DFT results

Compound	Symmetry	Functional	Remark	Result
Li2SiF6 (lithium silicofluoride)	P-31m, #162	DFT-PBEsol	doubtful	hole mass (harmonic mean over directions) 6.343 m_e
Lu2Sc2S4Br3Cl	Fmm2	SCAN+rVV10	doubtful: the cell isn't fully relaxed	hole mass (harmonic mean over directions) 0.627 m_e; energy of mixing from LuScS2Br2 and LuScS2Cl2 in the Pmm2 structure 2.569 meV/atom
Mg3Zn2O5	R-3m	GAM	-	hole mass (harmonic mean over directions) 1.211 m_e
RbS4Sb2Tl	C2, #5	DFT (r2SCAN)	-	hole mass (harmonic mean over directions) 0.702 m_e
As2Li4Sr	R-3m, #166	MN15-L	-	hole mass (harmonic mean over directions) 0.436 m_e
Br2Cl2In2Sn	C2/m, #12	DFT (LDA)	doubtful	hole mass (harmonic mean over directions) 0.715 m_e
GeS4Si	P2_1, #4	rVV10	doubtful	hole mass (harmonic mean over directions) 1.528 m_e
AuRbS2	P4/mbm, #127	DFT-PBEsol	doubtful	hole mass (harmonic mean over directions) 7.373 m_e
AsMgP7Sr4	Cm, #8	DFT (r2SCAN)	doubtful	hole mass (harmonic mean over directions) 0.907 m_e
Br2PtSe6	P-1, #2	r2SCAN+rVV10	-	hole mass (harmonic mean over directions) 0.849 m_e
AgI2K2ORb	I4mm, #107	DFT (r2SCAN)	doubtful	hole mass (harmonic mean over directions) 2.907 m_e
LiPtSiY	F-43m, #216	rSCAN	-	hole mass (harmonic mean over directions) 0.251 m_e
ZnGa4As4S	R3m	HLE17	-	hole mass (harmonic mean over directions) 0.157 m_e
CaCs2I4	I4/mmm, #139	DFT (LDA)	-	hole mass (harmonic mean over directions) 1.714 m_e
LuNbO4 (lutetium orthoniobate)	Cmc2_1, #36	r2SCAN+rVV10	-	hole mass (harmonic mean over directions) 1.845 m_e
AgAuLa2O6	Pm, #6	DFT-PBEsol	-	hole mass (harmonic mean over directions) 2.158 m_e; shear modulus (Hill average) 49.35 GPa; Young's modulus (Hill average) 129.1 GPa; highest zone-centre vibration of the computed cell 642.0 cm⁻¹; energy of mixing from LaAuO3 and LaAgO3 in the Ama2 structure -2.912 meV/atom; Poisson's ratio (Hill average) 0.308